Simulation summary

Crystal	Space group	System	Theory	Remark	Result
BaSi2	No. 191	DFT-r2SCAN optimised crystal structure	r²SCAN + Boltzmann transport with a constant mean free path	not checked against measurements; the lattice has imaginary phonons at 295 K in one or more functionals	orbital MR (B ⊥ I, Bλ = 100 T nm, three-axis average) 1.3 %; orbital MR (B ⊥ I, Bλ = 1000 T nm, three-axis average) 49 %; three-axis-averaged longitudinal orbital magnetoresistance at Bλ = 100 T·nm 0.92 %; three-axis-averaged longitudinal orbital magnetoresistance at Bλ = 1000 T·nm 31 %
H2O* dissociation to OH* + H* on the NiAl(110) surface exposing both Al and Ni	-	-	harmonic transition-state theory on rev-vdW-DF2	this method missed its lab check on barriers	log₁₀ of the forward rate constant k_f (s⁻¹) at 200 °C 8.0; log₁₀ of the forward rate constant k_f (s⁻¹) at 300 °C 8.8; log₁₀ of the forward rate constant k_f (s⁻¹) at 400 °C 9.3; log10 of the reverse reaction rate per site in s⁻¹ at unit coverages and 300 °C 4.0; base-10 logarithm of the reactive sticking coefficient at 300 °C -2.0
gas-phase reaction CoI2 + SiH4 → CoHI + SiH3I	-	-	ωB97M-V//PBE0-D3(BJ)	not checked against measurements; the saddle lies below the separated products; spin-orbit coupling is treated only roughly; oxidative addition wasn't searched	Δ‡H (one step, 298 K, from separated reactants) 81.7 kJ/mol; ΔG^‡ at 298 K, 1 bar for one step, referenced to isolated reactants 116 kJ/mol; ΔG^‡ at 500 K, 1 bar for one step, referenced to isolated reactants 140 kJ/mol; ΔG^‡ at 700 K, 1 bar for one step, referenced to isolated reactants 165 kJ/mol
Cu	Fm-3m	Ni on Cu's site	DFT-r2SCAN	the same calculation in PBEsol missed its lab check	triply degenerate eigenvalue of the elastic dipole tensor (> 0 for dilatation of the crystal) -1.3 eV
Mo atom dissolved interstitially in amorphous Ni50Ta50	-	starting positions at the largest voids, after relaxation, mean over sites	RPBE on r²SCAN geometries	the same calculation in r2SCAN missed its lab check; a learned potential made the glass; single hops understate the barrier to diffusion	lowest barrier for a single hop 1.31 eV
CHCHC(O)CHCC on Rh(211)	-	-	r²SCAN+rVV10//rev-vdW-DF2	the same calculation in rev-vdW-DF2 missed its lab check; the slab's lower magnetic state isn't used	formation energy w.r.t. CH4(g) + H2O(g) + H2(g) 6.96 eV
gas-phase electron-impact dissociative ionization GaOI + e⁻ → I⁺ + GaO + 2e⁻	-	-	CCSD(T)//ωB97X-D3(BJ)	not checked against measurements	thermochemical threshold E_th(0 K) 12.83 eV
gas-phase reaction P(NHMe)3 → PH(NHMe)2 + HN=CH2	-	-	transition-state theory on CCSD(T)//PBE0-D3(BJ)	not checked against measurements	common logarithm of the unimolecular rate coefficient in the high-pressure limit (s⁻¹), 200 °C -17.6; common logarithm of the unimolecular rate coefficient in the high-pressure limit (s⁻¹), 300 °C -12.2; common logarithm of the unimolecular rate coefficient in the high-pressure limit (s⁻¹), 400 °C -8.4
CHC* → CH* + C* on Mo(110)	-	-	RPBE//rev-vdW-DF2	not checked against measurements	Δ_rE for separately adsorbed species 0.10 eV
oxygen interstitial close to the amorphous HfO2/amorphous InGaZnO4 interface	-	charge-dependent bonding (+2: 3 Hf + 1 O, -2: 3 Hf), 3.9 Å within a-HfO2 from interface 1	DFT-r2SCAN	one site in one model; the glass itself may hold the carrier; includes a wider rearrangement of the stack; the defect moves or rebonds away from this site; not converged with the cell's size; its depth differs with its charge; the same calculation in HSE06 missed its lab check	ε(+1/-2) − E_VBM, a-InGaZnO4 1.04 eV
HCl adsorbed on (112)-oriented, Si-terminated tetragonal MoSi2 after prior adsorption of 9.7 F atoms/nm²	-	supercell area of 1.24 nm²	rev-vdW-DF2	the surface itself rearranges; may include a further rebuilding of the surface	d(Cl–H) in the adsorbate 1.30 Å
ZnInGaO4	No. 160	gallium-site boron	r²SCAN with HSE06 band edges + a polaron self-interaction correction	the host's gap may be too narrow; the carriers probably lie mostly on the host's atoms	(0/1+) charge transition level above the VBM 1.24 eV; (0/1+) charge transition level below the CBM 1.79 eV